DFT results

- a-SiO2 (4.1 OH/nm²), dicobalt hexacarbonyl tert-butylacetylene adsorbed, 1.45 nm² cell, gas at 10 Pa: transition-state theory on ωB97M-V//r2SCAN+rVV10 (remark: not checked against measurements; its electronic state is in doubt; one patch of a glass that a learned potential made; the slab has a lower form) log10 of the equilibrium fractional coverage by the intact molecule, ignoring reactions (250 °C) -5.4